With r²SCAN, we obtain for orthorhombic LuB2C2 in No. 55 (rich: C) a surface energy of the lowest termination of the easiest face where C is richest of 1.89 J/m² and a work function of the lowest termination of the easiest face where C is richest of 5.60 eV.